RaMn2O3 (C2/m), neutral Mn vacancy, 36-atom cell, from the pure elements by vdW-DF2 (remark: doubtful: it includes the strain energy of another functional's geometry) → formation energy -0.24 eV
Ti4Ta3NbC8 (P-1), S substituting for C (site 4 of 4), 1 in 16 by DFT-PBEsol → density of states within about 0.4 eV of the Fermi level 0.329 states/eV per atom
trigonal PoSbBr (P3m1), 2D slab, 1 monolayer by rVV10 (remark: doubtful) → electron affinity 5.39 eV
tetragonal ZrNi5Al4 (P4/mmm) by DFT-PBEsol → lowest optical phonon at the zone centre (negative if imaginary) 86.68 cm⁻¹
Fr2WOCl5 (I4mm), (100) surface, 3.6 Å film by HISS (remark: doubtful: it includes the strain energy of another functional's geometry) → surface energy 0.11 J/m2
orthorhombic HfZr3Ti4Al6 (Imm2) by DFT-r2SCAN → calculated band gap 0.00 eV
tetragonal LaYAgAl (P4mm) by DFT-HSE06 (remark: doubtful: it includes the strain energy of another functional's geometry) → formation energy -0.41 eV/atom
cubic LuAlH6 (Fm-3m) by DFT-PBEsol → volume 13.2 Å³/atom
TaV2Ge6 (C222) by DFT-PBEsol → density of states within about 0.4 eV of the Fermi level 0.457 states/eV per atom
monoclinic LaTaN2O (P2_1/m) by MACE-MPA-0 (machine-learned potential) → shear modulus (Hill average) 34.00 GPa, Young's modulus (Hill average) 92.87 GPa, Poisson's ratio (Hill average) 0.365, longitudinal speed of sound in a polycrystal 4.863 km/s, transverse speed of sound in a polycrystal 2.239 km/s, elastic Debye temperature 287.6 K
Mg2Au9 (C2/m) by MS1 → density of states within about 0.4 eV of the Fermi level 0.259 states/eV per atom
tetragonal MgLaCoAl2 (P4/mmm), neutral V_{Al} center, relative to the pure elements, supercell of 30 atoms by DFT-PBEsol → formation energy 2.85 eV